Simulation summary

[transition-state theory on r2SCAN+rVV10] clean copper (111) surface, reaction SiH3(NSi2H6) → SiH3* + NSi2H6* at a full inhibitor layer of butanethiol (bound by BuSH → C4H9S* + ½ H2; 6.1 per nm²), less one molecule per cell,, 1.48 nm² supercell, gas pressure 10 Pa (remark: not checked against measurements; from a constrained structure, not a true saddle; includes a rearrangement of the surface; other bonds change too; the inhibitors move aside, over an unknown barrier; the product can fall back, so it assumes a further step that takes 1 s; with estimated vibrations): log10 of the site-normalised net rate (s⁻¹) at 150 °C, parallel reactions not considered = -26.0, log10 of the site-normalised net rate (s⁻¹) at 250 °C, parallel reactions not considered = -23.9, log10 of the site-normalised net rate (s⁻¹) at 350 °C, parallel reactions not considered = -22.5
[transition-state theory on r2SCAN+rVV10] amorphous HfO2 with 6.7 OH per nm², reaction O-H* + Hf(NEtMe)4 → O-Hf(NEtMe)3* + HNEtMe (Hf(NEtMe)4 = tetrakis(ethylmethylamido)hafnium), 1.19 nm² cell, gas at 10 Pa (remark: this method missed its lab check on sticking probabilities; an upper limit; crowded by its periodic images; includes a rearrangement of the surface; one patch of a glass that a learned potential made): log10 of the site-normalised net rate (s⁻¹) at 150 °C, parallel reactions not considered = 4.1, log10 of the site-normalised net rate (s⁻¹) at 250 °C, parallel reactions not considered = 4.1, log10 of the site-normalised net rate (s⁻¹) at 350 °C, parallel reactions not considered = 4.0, log10 of the site-normalised net rate (s⁻¹) at 450 °C, parallel reactions not considered = 4.0
[transition-state theory on optB88-vdW//r2SCAN+rVV10] TiN(111) with θ(O) = 1 at the next N sites and θ(H) = 1/3 on top of the O, reaction O-H* + Hf(MeCp)2Me2 → O-Hf(MeCp)Me2* + MeCpH (Hf(MeCp)2Me2 = dimethylbis(methylcyclopentadienyl)hafnium), 1.62 nm² supercell, gas pressure 10 Pa (remark: r2SCAN+rVV10 missed its lab check on sticking probabilities; a higher saddle may lie on the way; an unconfirmed saddle; with estimated vibrations): log10 of the site-normalised net rate (s⁻¹) at 150 °C, parallel reactions not considered = -5.1, log10 of the site-normalised net rate (s⁻¹) at 250 °C, parallel reactions not considered = -4.4, log10 of the site-normalised net rate (s⁻¹) at 350 °C, parallel reactions not considered = -3.9, log10 of the site-normalised net rate (s⁻¹) at 450 °C, parallel reactions not considered = -3.5
[transition-state theory on optB88-vdW//r2SCAN+rVV10] clean tungsten (110) surface, reaction Ru(EtCp)2 → Ru(EtCp)* + EtCp* (Ru(EtCp)2 = bis(ethylcyclopentadienyl)ruthenium) at a full inhibitor layer of butanethiol (bound by BuSH → C4H9S* + ½ H2; 6.1 per nm²), 1.48 nm² supercell, gas pressure 10 Pa (remark: not checked against measurements; from a constrained structure, not a true saddle; the final products' energy is unknown; the inhibitors move aside, over an unknown barrier; with estimated vibrations): log10 of the site-normalised net rate (s⁻¹) at 150 °C, parallel reactions not considered = -122.1, log10 of the site-normalised net rate (s⁻¹) at 250 °C, parallel reactions not considered = -99.1, log10 of the site-normalised net rate (s⁻¹) at 350 °C, parallel reactions not considered = -83.5
[transition-state theory on rev-vdW-DF2//r2SCAN+rVV10] clean ruthenium (0001) surface, reaction RuO4 → RuO3* + O* at a full inhibitor layer of butyltrihydroxysilane (bound by Si(nBu)(OH)3 → SiC4H11O3* + ½ H2; 5.1 per nm²), less one molecule per cell,, 1.57 nm² supercell, gas pressure 10 Pa (remark: not checked against measurements; from a constrained structure, not a true saddle; the adsorbed precursor is ionized, so this holds only at about one per cell; the reference layer relaxed to a lower form; the top may be a constrained point on the way into the layer; with estimated vibrations): log10 of the site-normalised net rate (s⁻¹) at 150 °C, parallel reactions not considered = 0.2, log10 of the site-normalised net rate (s⁻¹) at 250 °C, parallel reactions not considered = 0.4, log10 of the site-normalised net rate (s⁻¹) at 350 °C, parallel reactions not considered = 0.4
[transition-state theory on r2SCAN+rVV10] amorphous SiO2 film surface with an areal OH density of 4.1/nm², reaction O-H* + MoO2Cl2 → O-MoO2Cl* + HCl at a full inhibitor layer of (dimethylamino)dimethyl(3,3,3-trifluoropropyl)silane (bound by SiMe2(C2H4CF3)(NMe2) + H* → SiC5H10F3* + C2H7N; 2.1 per nm²), 1.45 nm² supercell, gas pressure 10 Pa (remark: not checked against measurements; an unconfirmed saddle; one patch of a glass that a learned potential made; the slab has a lower form; with estimated vibrations): log10 of the site-normalised net rate (s⁻¹) at 250 °C, parallel reactions not considered = -4.1, log10 of the site-normalised net rate (s⁻¹) at 400 °C, parallel reactions not considered = -3.4, log10 of the site-normalised net rate (s⁻¹) at 550 °C, parallel reactions not considered = -2.9
[transition-state theory on optB88-vdW//r2SCAN+rVV10] amorphous Al2O3 film surface with an areal OH density of 7.2/nm², reaction O-[C5H10F3Si]* + MoCl5 → O-MoCl4* + [C5H10F3Si]Cl at a full inhibitor layer of (dimethylamino)dimethyl(3,3,3-trifluoropropyl)silane (bound by SiMe2(C2H4CF3)(NMe2) + H* → SiC5H10F3* + C2H7N; 1.8 per nm²), 1.11 nm² supercell, gas pressure 10 Pa (remark: not checked against measurements; a higher saddle may lie on the way; an unconfirmed saddle; one patch of a glass that a learned potential made; other bonds change too; the slab has a lower form; with estimated vibrations): log10 of the site-normalised net rate (s⁻¹) at 250 °C, parallel reactions not considered = -4.8, log10 of the site-normalised net rate (s⁻¹) at 400 °C, parallel reactions not considered = -4.3, log10 of the site-normalised net rate (s⁻¹) at 550 °C, parallel reactions not considered = -4.0
[transition-state theory on ωB97M-V//r2SCAN+rVV10] a-Si3N4 slab terminated by NH2 (4.3 nm⁻²) and NH (4.3 nm⁻²), reaction N-H* + Al(iBu)3 → N-Al(iBu)2* + isobutane (Al(iBu)3 = triisobutylaluminium), 2.33 nm² supercell, gas pressure 10 Pa (remark: r2SCAN+rVV10 missed its lab check on sticking probabilities; a lower path may exist; its edge-sharing tetrahedra may be unusually reactive; one patch of a glass that a learned potential made; the slab has a lower form): log10 of the site-normalised net rate (s⁻¹) at 150 °C, parallel reactions not considered = -3.9, log10 of the site-normalised net rate (s⁻¹) at 250 °C, parallel reactions not considered = -1.1, log10 of the site-normalised net rate (s⁻¹) at 350 °C, parallel reactions not considered = 0.6, log10 of the site-normalised net rate (s⁻¹) at 450 °C, parallel reactions not considered = 0.2